Crystal; Space group; System; Functional; Remark; Result
third transition state in the aqueous cleavage of the Si-Si bond of SiH(NH2)2-SiH3 (a cluster model of silicon-rich nitride) by HF2⁻; -; "3 further explicit waters, etchant at 1 mol/L, associative path; at this point: Si-Si breaks"; ωB97M-V/SMD//B3LYP-D4; -; "Wiberg index of the scissile Si–Si bond to the leaving group 0.29; IAO partial charge of the central Si 1.54 e; partial charge on the leaving silicon from intrinsic atomic orbital analysis -0.26 e"
cubic Ta; No. 229; vanadium on a lattice site; RPBE + defect scattering theory; it's magnetic in only some functionals; residual resistivity increase per at.% of defects, dilute limit 0.215 μΩ cm per at.%
perovskite CaTiO3 with 3 Hf for Ti in 8 formula units; -; one quasi-random cell, stress-free, space group P1, pseudocubic axes a ≤ b ≤ c; PBEsol on r²SCAN+rVV10 geometries; this method missed its lab check; "high-frequency dielectric constant along a 5.33; optical dielectric constant along the b axis 5.35; high-frequency dielectric constant along c 5.37"
gas-phase reaction Ga(NEtMe)3 + NH3 → Ga(NH2)(NEtMe)2 + HNEtMe; -; -; r²SCAN-D4//PBE0-D3(BJ); "not checked against measurements; the saddle lies below the separated products; the reactants first form a complex; the barrier from the reactants' complex may be much higher"; enthalpy of activation at 298 K (one step, relative to separated reactants) -20.3 kJ/mol
gas-phase electron-impact dissociative ionization ScCl3 + e⁻ → Cl⁺ + ScCl2 + 2e⁻; -; -; B2GP-PLYP-D3(BJ)//ωB97X-D3(BJ); not checked against measurements; reaction threshold energy from thermochemistry at 0 K 18.19 eV
the gas-phase ion-pair formation e⁻ + SeO2Cl → SeO2⁺ + Cl⁻ + e⁻; -; -; B2GP-PLYP-D3(BJ)//ωB97X-D3(BJ); not checked against measurements; reaction threshold energy from thermochemistry at 0 K 8.75 eV
gas-phase dissociative electron attachment e⁻ + SiCl3(OPh) → SiCl3 + OPh⁻; -; -; B2GP-PLYP-D3(BJ)//ωB97X-D3(BJ); not checked against measurements; reaction threshold energy from thermochemistry at 0 K 1.98 eV
gaseous WF6(PMe3); -; name: hexafluoro(trimethylphosphine)tungsten; ωB97X-D3(BJ); -; maximum bond angle θ(F-W-P) 144 degrees
amorphous In-Zn oxide (In:Zn = 1:3); -; "O atom (bonded to 2 In and 2 Zn; 3.34 Å from the defect) at an O vacancy (charge 0; the missing O was bonded to 3 In and 1 Zn; nearest metals In at 2.0 Å, In at 2.0 Å, In at 2.7 Å, Zn at 2.7 Å and Zn at 2.9 Å)"; HSE06 on r²SCAN geometries; "such values missed their lab check; a learned potential made the glass; it may ionize in a larger cell"; ¹⁷O NMR quadrupolar coupling parameter C_Q 3.38 MHz
cubic Y2O3; -; V_Y-N_O complex, in its lowest form at each charge; r²SCAN; not checked against measurements; "lowest principal value of the elastic dipole tensor for q = +2, E_F = E_VBM (positive = expansive) -0.6 eV; intermediate principal value of the elastic dipole tensor (positive = expansive) for charge state +2, Fermi level at the VBM 3.4 eV; largest principal elastic dipole component, q = +2, Fermi level referenced to and set at the VBM (positive sign for lattice dilation) 6.2 eV"
amorphous Al2O3 surface bearing 7.2 OH groups per nm²; -; reaction O-H* + acetone → O-(acetone·H)*, 1.11 nm² cell; rev-vdW-DF2//r²SCAN+rVV10; "r2SCAN+rVV10 missed its lab check on barriers; one patch of a glass that a learned potential made; the slab has a lower form"; TS energy relative to separated reactants 0.07 eV
RhF6* + AlCl3* → RhF5* + AlCl3F* step on the (110) surface of RhAl with mixed Al/Rh termination; -; -; RPBE//rev-vdW-DF2; "only an estimate, as no saddle converged; the top lies below the separated reactants or products"; ΔE‡ from the separately adsorbed reactants -1.20 eV
rutile SnO2; -; F_O-Al_Sn complex, charge 0, atom: O with 1 Al at 1.93 Å and 2 Sn at 2.06 to 2.07 Å, 1.9 Å from the defect; r²SCAN ΔSCF; such values missed their lab check; "O 1s core-electron binding energy shift (ΔCEBE) relative to the pristine lattice -0.33 eV; O 1s initial-state CLS vs. defect-free bulk -0.44 eV; final-state contribution to the O 1s core-level shift relative to the perfect crystal 0.11 eV"
gaseous GaH3(SMe2)⁺; -; doublet, in loosely held pieces, cation of: (dimethyl sulfide)trihydridogallium; ωB97X-D3(BJ); DFT may falsely share the charge between the ion's pieces; "stockholder (Hirshfeld) charge on Ga 0.54 e; spin population (Hirshfeld) of the gallium atom 0.27"
atomic Cl adsorbed on Rh(211) precovered with 7.5 O per nm²; -; 1.07 nm² cell; optB88-vdW//rev-vdW-DF2; the same calculation in rev-vdW-DF2 missed its lab check on clean surfaces; "E_ads (negative if bound) -3.07 eV; adsorption energy relative to that on the clean surface (positive = destabilized) 0.76 eV"
OH⁻ attack on a GaF2(H2O)-OGa(OH)2(H2O) cluster representing Ga2O3 with Ga–O bond rupture in aqueous medium; -; 3 further explicit waters, etchant at 1 mol/L, hydrolysis; ωB97M-V/SMD//B3LYP-D4; "this method missed its lab check; includes the metal's uptake of water; the metal may hold too few waters; forms with a further bridge, which can be much lower, were left out"; "electronic energy of the pre-reaction complex with respect to the separated reactants -163.2 kJ/mol; ZPE-uncorrected electronic energy of the Ga–O scission saddle point relative to the separated-reactant limit -133.6 kJ/mol; electronic energy of the product complex relative to the isolated reactants -144.5 kJ/mol"